Calculated properties

1. BAs (F-43m) with Zn on 6.25% of the B sites (2.3×10²¹ cm⁻³), periodic array of neutral dopants, at the undoped r2SCAN lattice, no spin-orbit coupling: DFT (r2SCAN) (remark: the same calculation in HSE06 missed its lab check) calculated dopant-induced band-gap change ΔEg between host-derived band edges -0.232 eV
2. HfO2/GaAs(110) with As_Ga near the interface, 7.1 Å into GaAs from interface 2, lower (110) face of GaAs against HfO2, site bonded to 4 As: DFT (r2SCAN) (remark: one site in one model; the same calculation in HSE06 missed its lab check) Et − Ev (+2/+1), GaAs 0.11 eV, Et − Ev (+1/0), GaAs 0.50 eV
3. TaF5 + SiHCl → Ta(SiHClF)F4 (insertion, gas phase): ωB97X-D3(BJ) Hirshfeld atomic charge q(Ta) in the product 0.84 e, Hirshfeld atomic charge q(Si) in the product 0.30 e
4. Ti-for-Cu substitution at the Al-terminated θ-CuAl2(001) ∥ 2L graphene CSL interface, 1.08 nm² per solute atom, 3:20 coincidence of surface unit cells, 15° in-plane rotation, strain in graphene of 3.5% and -0.4%: RPBE+D4 (remark: not checked against measurements; an idealized interface, with no sites tried inside the graphene; may depend strongly on the coverage; its dispersion energy is unsure; its electronic state is unsure) energy of the solute at its most stable segregation site minus that on a substitutional site in bulk CuAl2 -0.65 eV
5. gaseous InBr3(CO), name: tribromo(carbonyl)indium: binary-encounter-Bethe (BEB) theory on Hartree-Fock orbitals with an ωB97M-V threshold (remark: not checked against measurements) total electron impact ionisation cross-section at 12 eV 0.440 Å², total electron impact ionisation cross-section at 15 eV 3.09 Å²
6. amorphous gallium zinc oxide with an atomic Ga:Zn ratio of 1:1, Zn atom (bonded to 4 O; 3.57 Å from the defect) at an O vacancy (charge +2; the missing O was bonded to 2 Ga and 2 Zn; nearest metals Ga at 1.9 Å, Zn at 2.2 Å, Zn at 2.3 Å, Ga at 3.3 Å and Zn at 3.6 Å): HSE06 on r2SCAN geometries (remark: such values missed their lab check; a learned potential made the glass; includes a lasting rearrangement of the glass) electric quadrupole interaction constant C_Q(⁶⁷Zn) 35.3 MHz
7. W_Ga-F complex near the a-HfO2/a-InGaZnO4 interface, at a depth of 1.4 Å in amorphous InGaZnO4 from interface 1: hybrid DFT (HSE06) (remark: one site in one model) total spin magnetic moment (q = +1) 1 μB, max. Hirshfeld spin per atom (W, q = +1) 0.76 μB
8. amorphous form of Ga2O3, Ga atom (bonded to 5 O at 1.84 to 2.04 Å), no defects, quench #8: LAK on r2SCAN geometries (remark: such values missed their lab check; a learned potential made the glass) ⁷¹Ga C_Q 23.1 MHz
9. polar o-phase (Pca21) Hf0.5Zr0.5O2 (101) film with 12 layers of metal ions and vacuum on both sides, polar c axis, alternating Hf/Zr planes, (1×2) surface cell, 1 O²⁻ added to the positive face and as many removed from the negative face per 74 Å²: LDA on r2SCAN+rVV10 geometries (remark: not checked against measurements) ΔE_vac (P+ surface minus P− surface) 0.56 eV
10. amorphous In-Ga-Zn oxide (In:Ga:Zn = 1:4:1), Ga atom (bonded to 4 O; 3.00 Å from the defect) at an O vacancy (charge +2; the missing O was bonded to 1 In and 2 Ga; nearest metals Ga at 2.1 Å, In at 2.1 Å, Ga at 2.6 Å, Ga at 3.0 Å and In at 3.5 Å): HSE06 on r2SCAN geometries (remark: such values missed their lab check; a learned potential made the glass) ⁷¹Ga C_Q 23.6 MHz
11. gaseous Pd(C9H5F5NO)2 (C9H5F5NO has SMILES [O-]C(=Cc1ccccn1)C(F)(F)C(F)(F)F), from the P21/c polymorph, 2 formula units per primitive cell: rev-vdW-DF2 harmonic frequency of the softest vibrational mode 13 1/cm
12. Fe₁ on the siloxane-bridged α-quartz SiO2(0001) surface: transition-state theory on r2SCAN+rVV10 (remark: this method missed its lab check on barriers; a lower route may have been missed; the prefactor is assumed, and may be tenfold off; only a scale, as the barrier is under 3 kT) rate constant k_hop(250 °C) per path, easiest direction 5.6e+11 s⁻¹, rate constant k_hop(400 °C) per path, easiest direction 1.4e+12 s⁻¹
13. HfAl (Cmcm), interstitial C next to a vacancy of Hf: DFT (PBEsol) (remark: not checked against measurements; a lower pair with a displaced host atom isn't counted; only metastable, as the same atoms are lower as a pair) formation energy above that of the most favorable C site, at the Hf-rich extreme where the formation energy of a native defect falls to zero 3.87 eV, formation energy above that of the most favorable C site, at the Al-rich extreme where the formation energy of a native defect falls to zero 2.71 eV, relative formation energy of C (most stable site = 0) at chemical potentials midway between the two limits 3.29 eV
14. shorted MFM stack of RhAl(110)/o-ZrO2(001) (Pca21)/RhAl(110), 8 cation planes thick, CsCl-type RhAl strained to fit the film, abrupt single-domain model, polarization counted from cubic fluorite, polarized from bottom to top, with one O moved from the film's outermost layer into the electrode at the top interface, one per 80 Å², neutral cell, planes counted from the interface that the polarization points away from: r2SCAN+rVV10 (remark: not checked against measurements; an electrode reconstructed; the defect may be spread over several sites) band shift due to the defect at cation plane 1, relative to EF -0.03 eV, band shift due to the defect at cation plane 2, relative to EF -0.05 eV, band shift due to the defect at cation plane 3, relative to EF -0.06 eV, band shift due to the defect at cation plane 4, relative to EF -0.08 eV, band shift due to the defect at cation plane 5, relative to EF -0.09 eV, band shift due to the defect at cation plane 6, relative to EF -0.11 eV
15. Si(100)-(2×1) with H-Si-Si-H surface dimers, reaction Si-H* + Cu(dmap)2 → Si-Cu(dmap)* + Hdmap (ligand exchange on a hydrogen-ended surface; dmap = 1-dimethylamino-2-propoxo), 1.18 nm² supercell: rev-vdW-DF2//r2SCAN+rVV10 (remark: not checked against measurements; a lower path may exist; the saddle may be that of another motion) ΔE‡_overall, largest rise from any state to a subsequent one, desorption step included 0.87 eV
16. bixbyite In2O3 (Ia-3), S on O's site, charge 0, C1 symmetry, local vibrational mode: the only one, mainly a stretch of In-S, in a phonon gap: RPBE at r2SCAN's lattice (remark: its lab check passed, but had no case like this; may lie within the host's longitudinal optical band) ν_harm 273 1/cm
17. gas-phase ligand-exchange reaction Si(CH2CH3)3(CH3) + Zn(C2H5)2 → Si(CH2CH3)4 + Zn(C2H5)(CH3): transition-state theory with Eckart tunneling on ωB97M-V//ωB97X-D3(BJ) (remark: not checked against measurements) log₁₀[k∞(100 °C)/(cm³ molec⁻¹ s⁻¹)] -46.3, log₁₀[k∞(200 °C)/(cm³ molec⁻¹ s⁻¹)] -40.1, log₁₀[k∞(300 °C)/(cm³ molec⁻¹ s⁻¹)] -36.1, log₁₀[k∞(400 °C)/(cm³ molec⁻¹ s⁻¹)] -33.2
18. Au (gold) (Fm-3m), bound vacancy–boron pair, nearest neighbors of B: 5 Au: DFT (r2SCAN) q_Bader(B) 0.54 e, volume of the B atom's Bader basin 6.9 Å³
19. hafnon (hafnium orthosilicate), pair made of a substitutional F impurity at the O site and a substitutional P impurity at the Si site (F_O–P_Si), minimum-energy configuration at every charge state: hybrid DFT (HSE06) (remark: not checked against measurements) formation energy change ΔE_form of the defect in charge state 0 for a -1.5% hydrostatic change in cell volume 45 meV, formation energy change ΔE_form of the defect in charge state 0 for a +1.5% hydrostatic change in cell volume -53 meV, change in defect formation energy at -2% biaxial strain in the (001) plane for charge state 0 -31 meV, change in defect formation energy at +2% biaxial strain in the (001) plane for charge state 0 6 meV, change in defect formation energy at -1% strain under uniaxial stress along [100] for charge state 0, most favorable orientation -19 meV, change in defect formation energy at +1% strain under uniaxial stress along [100] for charge state 0, most favorable orientation -15 meV
20. rocksalt magnesia, pair made of a substitutional Li impurity at the Mg site and a substitutional Li impurity at the Mg site (Li_Mg–Li_Mg), charge -1, spin 1/2, about C2v symmetry, nucleus: Mg with 6 O at 2.09 to 2.17 Å, 4.59 Å from the atom with the most spin, mean of 2 alike: r2SCAN on HSE06 geometries (remark: HSE06, which gave the structure, may spread the hole too far) ²⁵Mg NQCC 2.49 MHz, Voronoi spin population of the atom 0.000 electrons
21. amorphous 1:2:1 indium-gallium-zinc oxide, metal with a share of the trapped electrons at an O vacancy (charge 0): HSE06 ΔSCF on r2SCAN geometries (remark: not checked against measurements; a learned potential made the glass; some sites include a lasting rearrangement of the glass) average Ga 2p binding energy shift for 38 sites occupied by Ga, with respect to the Ga average in the defect-free film -0.35 eV, minimum Ga 2p core-level binding-energy shift over 38 Ga sites (relative to the Ga mean in the defect-free film) -0.83 eV, XPS binding-energy shift of Ga 2p from the gallium average in the defect-free film (highest value among 38 sites where the probed atom is Ga) 0.11 eV, Ga 2p XPS BE shift variability between sites where the probed atom is Ga (1 SD, n = 38) 0.24 eV, mean Ga 2p core-level binding-energy shift over the 35 sites bonded to 3 O (relative to the Ga mean in the defect-free film) -0.35 eV, mean Ga 2p core-level binding-energy shift over the 3 sites bonded to 4 O (relative to the Ga mean in the defect-free film) -0.37 eV
22. Cu (Fm-3m), Ni-C pair (Ni on Cu's site and interstitial C), 108-site supercell, 1.78 Å apart, sharing 4 host neighbours, C beside 5 Cu: PBEsol on rescaled r2SCAN geometries (remark: not checked against measurements) binding energy of the complex (positive if association is favoured) 0.508 eV
23. clean Ti(0001) surface, N atom (in C6H12NSi2; bonded to 2 Si, and to 3 Ti of the surface) of reacted SiMe3(NHSiMe3) (split into C6H12NSi2 (on Ti) and 7 × H (on Ti)), adsorbed at an areal density of 0.84/nm²: r2SCAN ΔSCF on r2SCAN+rVV10 geometries (remark: not checked against measurements; other products may be lower) core-level N 1s binding-energy shift (relative to N bonded to H and 2 Si in gaseous SiMe3(NHSiMe3), after adding the adsorbate-free surface's work function) -1.25 eV, initial-state part of the N 1s shift (relative to N bonded to H and 2 Si in gaseous SiMe3(NHSiMe3), after adding the adsorbate-free surface's work function) 1.86 eV, final-state (screening) part of the N 1s shift (relative to N bonded to H and 2 Si in gaseous SiMe3(NHSiMe3), after adding the adsorbate-free surface's work function) -3.11 eV
24. the reaction CO* → C* + O* on Si-terminated NbSi2(10-12) precovered with 13.7 Si per nm², 1.53 nm² cell: RPBE//rev-vdW-DF2 (remark: the layer has a lower arrangement that the search missed; the surface itself rearranges) reverse activation barrier from the separately adsorbed products 2.04 eV, ETS − E(gas-phase reactant) 0.44 eV, transition-state energy relative to that on the clean surface, both referenced to the gas phase 0.03 eV
25. amorphous indium zinc oxide with an atomic In:Zn ratio of 5:1, O atom (bonded to 2 In and 2 Zn; 2.71 Å from the defect) at interstitial H (charge +1; as a hydroxyl; nearest metals In at 2.4 Å, In at 2.6 Å, Zn at 2.8 Å, In at 2.8 Å and In at 2.8 Å): DFT (r2SCAN) (remark: such values missed their lab check; a learned potential made the glass; the sign means little, as η is near 1) ¹⁷O quadrupole coupling constant (C_Q) 3.51 MHz, EFG tensor asymmetry 0.99
26. supported 2-atom Mg cluster on hydroxylated m-HfO2(-111) bearing 2.3 terminal and 2.3 bridging OH groups per square nanometre, lowest-energy structure lying parallel to the surface: r2SCAN+rVV10 (remark: may include a change of the surface itself) closest Mg···Mg contact within the cluster 2.85 Å, shortest interatomic distance to O in the surface 1.97 Å, net spin magnetisation of the cluster by Hirshfeld partitioning 0.2 μB, cluster–support adhesion energy, E_adh (gas-phase cluster fixed in the adsorbed geometry as reference, positive for binding) 2.49 eV
27. TiO2 in the anatase structure with 1 Ti vacancy accompanying 2 Ti-site W per 16 formula units, most stable of the configurations tested, unstressed C2 structure, axes as in ideal anatase with a ≤ b, single-domain constant-strain values at 0 K: DFT (PBEsol) (remark: the same calculation in r2SCAN+rVV10 missed its lab check) effective dielectric constant along the b axis over a ±1 MV/cm field range 62.2, change in polarization along b on applying 1 MV/cm 5.42 μC/cm2, stored energy density ∫E dP from 0 to 1 MV/cm along b 2.67 J/cm³
28. monoclinic zirconium oxide (P21/c), pair made of a substitutional Cl impurity at the O site and a substitutional N impurity at the O site (Cl_O–N_O), charge -1, spin 1/2, on the O site with 4 Zr at a mean 2.21 Å and the O site with 3 Zr at a mean 2.09 Å, about C1 symmetry, nucleus: Zr with 6 O at 2.10 to 2.28 Å and 1 Cl at 2.42 Å, with the most spin: DD-PBE0 on HSE06 geometries (remark: not checked against measurements) ⁹¹Zr quadrupole coupling constant CQ -23.6 MHz
29. Ag on Nb's site in amorphous Ni60Nb40, mean over sites: RPBE on r2SCAN geometries (remark: the same calculation in r2SCAN missed its lab check; a learned potential made the glass; only 2 sites gave a value; sites were chosen for an easy hop of the host's atom) activation energy offset from niobium self-diffusion by vacancy hopping (migration energy difference minus vacancy binding energy) -0.13 eV
30. amorphous 2:1:2 indium-gallium-zinc oxide, O atom (bonded to 2 In, 1 Ga and 1 Zn at 1.91 to 2.30 Å), no defects, quench #7: LAK on r2SCAN geometries (remark: such values missed their lab check; a learned potential made the glass) ¹⁷O quadrupole coupling constant (C_Q) 2.57 MHz
31. amorphous Ga-Zn oxide (Ga:Zn = 5:1), O atom (bonded to 3 Ga at 1.83 to 1.93 Å) (the lower in coupling of 2 such), defect-free, quenched sample 8: LAK on r2SCAN geometries (remark: such values missed their lab check; a learned potential made the glass) ¹⁷O quadrupole coupling constant (C_Q) 5.03 MHz
32. the reaction SiHCl3* → SiCl3* + H* on Si-terminated Mo3Si(110) precovered with 8.9 Si per nm², 1.35 nm² cell: RPBE//rev-vdW-DF2 (remark: the reactant is unbound in this method, so this means little) activation energy from the adsorbed reactant 0.88 eV